* InCu3O2 (R-3m): DFT (PBE) volume 16.6 Å³ per atom
* rock-salt ZnO, (001) surface, slab thickness = 10.8 Å: HSE06@PBE electron affinity 4.27 eV [experimental value: ZnO (P63mc): electron affinity = 4.35 eV (approximate)]